DFT results

α-quartz SiO2, H(i) defect, charge -1, C1 symmetry, local vibrational mode: the 2nd highest of 3, a bend or wag of H across its bond to Si by PBEsol at r2SCAN's lattice (remark: may lie within the host's longitudinal optical band) => harmonic frequency 1235 cm-1
Si(100)-(2×1), with one NH2 and one H on each dimer, and every NH2 on the same side of the row, band of the scissor of NH2 bonded to Si (3 modes per cell) at the reacting site after the step N-H* + MoO2Cl2 → N-MoO2Cl* + HCl, 1.2 nm² cell by r2SCAN+rVV10 (remark: the product may have lower forms) => intensity-weighted band centre (harmonic) 1563 cm-1, harmonic vibrational frequency upon H-to-D isotopic substitution 1161 cm-1